gaseous SbH2Me, name: dihydrido(methyl)antimony by ωB97M-V without VV10//ωB97X-D3(BJ) (remark: not checked against measurements) => mean static electronic polarizability ⟨α⟩ 8.80 Å^3
gaseous SO2Br2, name: dibromodioxosulfur by ωB97M-V without VV10//ωB97X-D3(BJ) (remark: not checked against measurements) => mean static electronic polarizability ⟨α⟩ 10.9 Å^3
gaseous GeMe(OH)3, name: trihydroxy(methyl)germane by ωB97M-V without VV10//ωB97X-D3(BJ) (remark: not checked against measurements) => mean static electronic polarizability ⟨α⟩ 8.07 Å^3
gaseous Zr(MeCp)Me, name: methyl(methylcyclopentadienyl)zirconium by ωB97M-V without VV10//ωB97X-D3(BJ) (remark: not checked against measurements) => mean static electronic polarizability ⟨α⟩ 21.4 Å^3